Computed values

BiAgBa in P6₃/mmc by DFT (r2SCAN) => G_Hill 24.71 GPa, E_VRH 61.15 GPa, second-order elastic constant C11 90.48 GPa, second-order elastic constant C12 32.08 GPa, second-order elastic constant C13 19.31 GPa, second-order elastic constant C33 48.16 GPa
ordered Zn₀.₅Cd₀.₅CO₃ in R32, 2/2 SL by MACE-MPA-0 (machine-learned potential) => G_Hill 38.56 GPa, E_VRH 102.8 GPa, Poisson's ratio (Hill) 0.333, polycrystalline longitudinal elastic wave velocity vl 5.832 km/s, speed of sound (shear waves, polycrystal) 2.916 km/s, Debye temperature from elastic constants 439.2 K
NaAgCl2 in P4/mmm, 1 + 1 superlattice by PET-MAD-S 1.6+D3(BJ) (machine-learned potential) => G_Hill 13.49 GPa, E_VRH 36.51 GPa, Poisson's ratio (Hill) 0.353, polycrystalline longitudinal elastic wave velocity vl 3.886 km/s, speed of sound (shear waves, polycrystal) 1.852 km/s, Debye temperature from elastic constants 223.8 K
ordered InAs₀.₂₅P₀.₂₅Sb₀.₅ in P4̄2m, 1/1 SL by PET-MAD-S 1.6 (machine-learned potential) => G_Hill 22.58 GPa, E_VRH 58.99 GPa
ZrWN2 in P-3m1, 1 + 1 superlattice by SevenNet-l3i5 (machine-learned potential) => G_Hill 108.3 GPa, E_VRH 292.4 GPa, highest zone-center phonon frequency of the computed cell 529.1 cm-1
ordered Al₀.₅Ga₀.₅As in P3m1, 3/3 SL by MACE-MPA-0+D3(BJ) (machine-learned potential) => G_Hill 33.68 GPa, E_VRH 88.99 GPa
NiFe₂Mn in Pmmm by SevenNet-0 (machine-learned potential) => G_Hill 54.78 GPa, E_VRH 146.4 GPa, highest zone-center phonon frequency of the computed cell 267.2 cm-1
CdI2-type HfSe₂ by PET-OMAD-S+D3(BJ) (machine-learned potential) => G_Hill 32.72 GPa, E_VRH 78.45 GPa, second-order elastic constant C11 109.7 GPa, second-order elastic constant C12 22.44 GPa, second-order elastic constant C13 16.12 GPa, second-order elastic constant C33 71.31 GPa
RhPdCu₆N₂ in P4/mmm, 1/1 SL by BLYP => G_Hill 56.95 GPa, E_VRH 151.6 GPa
CoZrHfP in Pm, 1/1 SL by MACE-MPA-0 (machine-learned potential) => G_Hill 66.60 GPa, E_VRH 172.3 GPa, highest zone-center phonon frequency of the computed cell 298.8 cm-1, Poisson's ratio (Hill) 0.293, polycrystalline longitudinal elastic wave velocity vl 4.984 km/s, speed of sound (shear waves, polycrystal) 2.695 km/s
ordered CsVI₁.₅Br₁.₅ in P3̄m1, 2/2 SL by PET-OMat-S+D3(BJ) (machine-learned potential) (remark: not the ground state) => G_Hill 6.25 GPa, E_VRH 16.54 GPa, Poisson's ratio (Hill) 0.323, polycrystalline longitudinal elastic wave velocity vl 2.265 km/s, speed of sound (shear waves, polycrystal) 1.159 km/s, Debye temperature from elastic constants 117.9 K
ordered Al₀.₂₅In₀.₂₅Ga₀.₅Sb in Pc, 2/2 SL by PET-OMat-S (machine-learned potential) => G_Hill 23.79 GPa, E_VRH 60.01 GPa